SiGe3O8 (space group Immm, no. 71); PBEsol; lattice constant a: 5.674 Å; lattice constant b: 6.167 Å; lattice constant c: 6.188 Å
gray antimony (Sb); r2SCAN; lattice constant a: 4.344 Å; lattice constant c: 11.55 Å [experimental value: a = 4.307, c = 11.273 Å (trigonal)]
monoclinic AlGaO3 (space group C2/m, no. 12), Cl_{O} defect (next to 3 Al and 1 Ga), 8.33% Cl doping; PBEsol; lattice constant a: 12.58 Å; lattice constant b: 3.013 Å; lattice constant c: 5.986 Å; mean distance from the doped site to its 4 nearest neighbours: 2.434 Å; change in volume per atom: 10.16 %
Nb3VSe4Te4 (space group P3m1), I substituting for Te (site 3 of 4), 8.33% I; PBE+D3(BJ); lattice constant a: 3.507 Å; lattice constant c: 25.34 Å; mean distance from the doped site to its 3 nearest neighbours: 2.787 Å; change in volume per atom: 0.441 %